{"formula": "aqueous conversion of [Zr(C2H3O2)(OH)3(H2O)2] (distorted octahedral, singlet, ligand bound by 1 carboxyl O) to [Zr(C2H3O2)(OH)3(H2O)2] (pentagonal bipyramidal, singlet, ligand bound by 2 carboxyl O)", "case": "ligand, in any protonation state: acetate", "xc": "LC-ωPBE-D3(BJ)/SMD//B3LYP-D4 with no outer waters", "remark": "not checked against measurements", "change in standard Gibbs free energy at 25 °C [kJ/mol]": 10.8}
{"formula": "aqueous conversion of [La(H2PO4)(H2O)8]²⁺ (tricapped trigonal prismatic, singlet, ligand bound by 1 phosphoryl O, protonated at phosphoryl O ×2) to [La(H2PO4)(H2O)8]²⁺ (tricapped trigonal prismatic, singlet, ligand bound by 1 phosphoryl OH, protonated at coordinated phosphoryl O and phosphoryl O)", "case": "ligand, in any protonation state: phosphate", "xc": "ωB97M-V/SMD//B3LYP-D4 with no outer waters", "remark": "not checked against measurements", "change in standard Gibbs free energy at 25 °C [kJ/mol]": 15.1}
{"formula": "aqueous conversion of [Ba(H2PO4)(H2O)8]⁺ (tricapped trigonal prismatic, singlet, ligand bound by 1 phosphoryl O, protonated at phosphoryl O ×2) to [Ba(H2PO4)(H2O)7]⁺ (square antiprismatic, singlet, ligand bound by 1 phosphoryl O, protonated at phosphoryl O ×2)", "case": "balanced by liquid water; ligand, in any protonation state: phosphate", "xc": "r²SCAN-D4/SMD//B3LYP-D4 with no outer waters", "remark": "not checked against measurements", "change in standard Gibbs free energy at 25 °C [kJ/mol]": -5.1}
{"formula": "aqueous conversion of [Ni(C2H2O2S)(H2O)4] (octahedral, triplet, ligand bound by 1 carboxyl O and 1 thiol S) to [Ni(C2H2O2S)(H2O)3] (trigonal bipyramidal, triplet, ligand bound by 1 carboxyl O and 1 thiol S)", "case": "balanced by liquid water; ligand, in any protonation state: thioglycolate", "xc": "PBE0-D3(BJ)/SMD//B3LYP-D4 with no outer waters", "remark": "not checked against measurements", "change in standard Gibbs free energy at 25 °C [kJ/mol]": 0.0}
{"formula": "aqueous conversion of [Zn(NH3)3(H2O)3]²⁺ (distorted octahedral, singlet) to [Zn(NH3)3(H2O)2]²⁺ (trigonal bipyramidal, singlet)", "case": "balanced by liquid water", "xc": "PBE0-D3(BJ)/SMD//B3LYP-D4 with no outer waters", "remark": "not checked against measurements", "change in standard Gibbs free energy at 25 °C [kJ/mol]": -17.6}
{"formula": "aqueous conversion of [Ge(C3H2O4)2(H2O)2] (octahedral, singlet, ligand bound by 4 carboxyl O) to [Ge(C3H2O4)(C3H3O4)(OH)(H2O)2] (octahedral, singlet, ligand bound by 3 carboxyl O, protonated at carboxyl O)", "case": "balanced by liquid water; ligand, in any protonation state: malonate", "xc": "LC-ωPBE-D3(BJ)/SMD//B3LYP-D4 with no outer waters", "remark": "not checked against measurements", "change in standard Gibbs free energy at 25 °C [kJ/mol]": 11.5}
{"formula": "the aqueous conversion of [NbO(O2)2(H2O)2]⁻ (roughly pentagonal bipyramidal, singlet, ligand bound by 4 O) to [Nb(O2)2(OH)2(H2O)]⁻ (pentagonal bipyramidal, singlet, ligand bound by 4 O)", "case": "balanced by liquid water; ligand, in any protonation state: peroxide", "xc": "r²SCAN-D4/SMD//B3LYP-D4 with no outer waters", "remark": "not checked against measurements", "change in standard Gibbs free energy at 25 °C [kJ/mol]": -13.5}
{"formula": "aqueous conversion of [Pb(NH3)3(H2O)2]²⁺ (roughly square pyramidal, singlet) to [Pb(NH3)3]²⁺ (trigonal pyramidal, singlet)", "case": "balanced by liquid water", "xc": "r²SCAN-D4/SMD//B3LYP-D4 with no outer waters", "remark": "not checked against measurements", "change in standard Gibbs free energy at 25 °C [kJ/mol]": -5.1}
{"formula": "the aqueous conversion of [In(C2H7NO)2(H2O)2]³⁺ (distorted octahedral, singlet, ligand bound by 2 alcohol OH and 2 amine N, protonated at coordinated alcohol O ×2) to [In(C2H7NO)2(H2O)4]³⁺ (pentagonal bipyramidal, singlet, ligand bound by 1 alcohol OH and 2 amine N, protonated at alcohol O and coordinated alcohol O)", "case": "balanced by liquid water; ligand, in any protonation state: ethanolamine", "xc": "ωB97M-V/SMD//B3LYP-D4 with no outer waters", "remark": "not checked against measurements", "change in standard Gibbs free energy at 25 °C [kJ/mol]": 24.6}
{"formula": "aqueous conversion of [Si(C2H3O2)(OH)3] (tetrahedral, singlet, ligand bound by 1 carboxyl O) to [Si(C2H3O2)(OH)3(H2O)] (trigonal bipyramidal, singlet, ligand bound by 1 carboxyl O)", "case": "balanced by liquid water; ligand, in any protonation state: acetate", "xc": "ωB97M-V/SMD//B3LYP-D4 with no outer waters", "remark": "not checked against measurements", "change in standard Gibbs free energy at 25 °C [kJ/mol]": 37.5}
{"formula": "the aqueous conversion of [Fe(C3H4N2)(H2O)5]²⁺ (octahedral, quintet, ligand bound by 1 ring N, protonated at ring N) to [Fe(C3H4N2)(H2O)6]²⁺ (pentagonal bipyramidal, quintet, ligand bound by 1 ring N, protonated at ring N)", "case": "balanced by liquid water; ligand, in any protonation state: imidazole", "xc": "ωB97M-V/SMD//B3LYP-D4 with no outer waters", "remark": "not checked against measurements", "change in standard Gibbs free energy at 25 °C [kJ/mol]": 31.1}
{"formula": "conversion of [SiF4(H2O)2] (OC-6, S = 0) into [SiF4(H2O)] (TBPY-5, S = 0) under aqueous conditions", "case": "balanced by liquid water", "xc": "PBE0-D3(BJ)/SMD//B3LYP-D4 with no outer waters", "remark": "not checked against measurements", "change in standard Gibbs free energy at 25 °C [kJ/mol]": 4.9}